Computed values

crystal  system  functional  remark  result
polar orthorhombic (Pca21) ZrO2 with Ti on 6.25% of the cation sites  (001) film at -2% biaxial strain, one quasi-random Zr30Ti2O64 cell, single domain, axis 1 the long one and 3 along the polarization as counted from fluorite  r2SCAN  not checked against measurements  33 component of the piezoelectric stress tensor e -0.93 C m⁻²; 31 component of the piezoelectric stress tensor e -1.59 C m⁻²; 32 component of the piezoelectric stress tensor e -2.27 C m⁻²; 15 component of the piezoelectric stress tensor e -0.21 C m⁻²; 24 component of the piezoelectric stress tensor e 0.89 C m⁻²
amorphous Ga2O3  O atom (neighbours Ga at 1.87 Å (which has 4 O), Ga at 1.90 Å (4 O), Ga at 2.13 Å (4 O); 2.45 Å from the defect) at an O vacancy (charge +1; the missing O was bonded to 3 Ga; nearest metals Ga at 1.8 Å, Ga at 1.9 Å, Ga at 2.6 Å, Ga at 3.1 Å and Ga at 3.5 Å)  LAK on r2SCAN geometries  not checked against measurements; a learned potential made the glass; this form is never the stable one in HSE06  ¹⁷O isotropic hyperfine coupling constant -112 MHz; ¹⁷O hyperfine coupling Axx (smallest-magnitude principal value) -103 MHz; intermediate-magnitude principal value of the ¹⁷O hyperfine tensor -103 MHz; largest-magnitude principal value of the ¹⁷O hyperfine tensor -131 MHz
a free-standing (110) film of 5 cation layers cut from polar orthorhombic (Pca21) HfO2  polar axis c, bare  one-shot HSE06 on r2SCAN+rVV10 orbitals and geometries  not checked against measurements; the k-mesh can miss a band edge  EEA from the bulk CB edge on the high-vacuum-level side of the film 0.83 eV; χ (bulk CBM, lower-E_vac side) 0.73 eV
aqueous cleavage of the Sn-O bond of Sn(OH)3-OGa(OH)2(H2O) (a cluster model of an oxide of In, Ga, Zn or Sn, such as IGZO or ITO) by H2O2 (keeping its O-O bond)  3 further explicit waters, etchant at 1 mol/L, a path on which the metal first binds the new group  PBE0-D3(BJ)/SMD//B3LYP-D4  this method missed its lab check; includes the metal's uptake of water; the metal may hold too few waters; forms with a further bridge, which can be much lower, were left out  free energy of the pre-reaction complex with respect to the isolated reactants at 25 °C -53.8 kJ mol⁻¹; free energy of the Sn–O bond-forming transition state TS1 relative to the isolated reactants at 25 °C -7.4 kJ mol⁻¹; free energy of intermediate 1 (bond not yet cleaved, new ligand other than water bound to the metal) at 25 °C with respect to the separated reactants -16.5 kJ mol⁻¹; Gibbs energy ΔG at 25 °C of transition state 2 (2 hydrogen transfers) referenced to infinitely separated reactants -15.9 kJ mol⁻¹; Gibbs free energy change at 25 °C from the separated reactants to the second intermediate, with the bond intact and a new non-water ligand on the metal center -56.8 kJ mol⁻¹; ΔG(TS3, 2 H transfers) vs. separated reactants at 25 °C -12.6 kJ mol⁻¹
wurtzite-type GaN substituted with beryllium on 6.25% of the cation sites and compensating nitrogen vacancies on 2.08% of the nitrogen sites  stress-free, one quasi-random Ga45Be3N47 cell  r2SCAN  not checked against measurements  open-circuit LA velocity along c, vL^D 8.09 km s⁻¹
the gas-phase dissociation Ta(O)Me2 → Ta(O)Me + CH3  -  CCSD(T)//ωB97X-D3(BJ)  not checked against measurements  D_0 3.28 eV
dissociation of adsorbed CH3NH2 into CH2NH2* and H* on Si-terminated NbSi2(10-12)  -  rev-vdW-DF2  this method missed its lab check; the surface itself rearranges  activation barrier relative to the adsorbed reactant 1.30 eV
amorphous SiO2 network  reaction Si-O + H2 → Si-H + H-O of one molecule with one Si-O bond, at one 1.63 Å bond picked as typical, with the attacked Si bonded to 4 O, and the leaving O to 2 Si at an angle of 128° to the bond, before the molecule comes  r2SCAN+rVV10  a learned potential made the glass  partial charge of the attacked silicon from Bader analysis 3.26 e; net Bader charge on the departing O -1.64 e